HfZrO4 (Pc), Al on Hf's site next to Ta on Hf's site, polar orthorhombic phase, Hf and Zr in alternate (001) planes, charge -1, spin 1/2, about C1 symmetry, nucleus: Ta with 7 O at 1.97 to 2.34 Å, part of the defect and with the most spin / DFT-HSE06 (remark: transition-metal guests' couplings missed their lab check; much of the isotropic part may be the PAW potential's error; the PAW potential made test molecules' isotropic parts too large; the orbital term is left out, and may be large; the isotropic part lacks core polarization; in a test radical the isotropic part was over 25% off the all-electron value) / isotropic part a_iso of the ¹⁸¹Ta hyperfine tensor: -471 MHz